First-principles data

r²SCAN run on Ga3P2As in Imm2 finished: Hill-averaged shear modulus GH = 53.84 GPa, modulus of elasticity (Hill average) = 133.0 GPa, Poisson's ratio from the Hill-averaged bulk and shear moduli = 0.235, empirical-model Hv = 8.130 GPa, longitudinal sound speed in the polycrystalline material = 5.839 km/s
GAM run on BaSr5SSe3Te2 in Cm finished: ΔHf = -1.59 eV atom⁻¹
LDA run on Ca4N2ClI in P-6m2, ε_[11-20] = -3%, uniaxial (remark: without LO-TO splitting) finished: highest phonon wavenumber at q = 0 (without LO–TO splitting) = 525 cm^-1
HSE06 run on Ag2NaInBr4 in P2/m, on the lattice of K2NaInBr4 finished: calculated minimum direct band gap = 3.323 eV
HSE06+D3(BJ) run on W4S5Se3 in P3m1 finished: volume = 17.5 Å³ per atom
PET-MAD-S 1.6 (machine-learned potential) run on Ga5NAs4 in I-4m2 finished: wavenumber of the lowest-lying optical phonon at the Brillouin zone centre (negative if imaginary) = 65.44 cm^-1
GGA-PBEsol run on L10 CoPt in P4/mmm, ε_[001] = -2%, uniaxial finished: wavenumber of the lowest-lying optical phonon at the Brillouin zone centre (negative if imaginary) = 170.3 cm^-1
MACE-MPA-0 (machine-learned potential) run on Zr2Ru3PdSi3 in Amm2 finished: volume = 15.4 Å³ per atom
vdW-DF2 run on V2TiMoS8 in Pmm2 finished: calculated band-gap energy = 0.00 eV
AM05+SOC run on L12 MnPt3 in Pm-3m finished: density of states within about 0.2 eV of the Fermi energy = 0.862 states/eV per atom, max. atomic spin moment ms = 3.670 μB, maximum on-site orbital magnetic moment (absolute value) = 0.017 μB [measured: ordered moment 3.6 μB (Cu3Au type, for Mn, 77 K, atomically ordered)]
HSE06 run on Ir3Si in P4/mmm finished: ΔHf = -0.22 eV atom⁻¹ [measured: Ir3Si (I4/mcm): formation enthalpy -36.7 kcal/mol (298 K)]
r2SCAN+D3(BJ) run on K3AuO2 in Ibam finished: electron effective mass m* = 1.02 m_0